Computed values

MoPtSe₂Te₂ (space group P-6m2, hexagonal) by rev-vdW-DF2 (remark: doubtful) -> unit-cell edge length c 13.41 Å
MoNb₂S₈W (space group P-6m2, hexagonal), +1% axial strain along [11-20] at fixed cross-section by rev-vdW-DF2 -> strain energy 0.927 meV atom⁻¹, longitudinal stress in uniaxial tension (+) or compression (−) 1.948 GPa